Calculated properties

According to r2SCAN meta-GGA, the N_{i}^0 defect in ordered Ge0.5Si2.5N4 (No. 6) (28-atom host supercell) has a calculated E_gap (HOMO-LUMO) of 1.807 eV. At the GGA-PBE level, fluorite-type lanthanum dihydride shows a density of states within about 0.2 eV of the Fermi energy of 0.319 states/eV per atom and an average vF of 5.065 10⁵ m/s.